Computed values

When SiMe3(NHSiMe3) adsorbed on amorphous Al2O3 with 7.2 F per nm² (non-dissociative adsorption, θ = 0.45 nm⁻²) is calculated with r2SCAN+rVV10 (remark: one small patch, and a learned potential made the glass; the surface is metastable, as it has a lower form; a bond of the surface opens), the shortest bond from adsorbate N to surface Al is 2.00 Å, the largest change in Si-N bond length on adsorption is 0.128 Å, the largest change in N-H bond length on adsorption is 0.022 Å and the largest change in Si-C bond length on adsorption is -0.015 Å.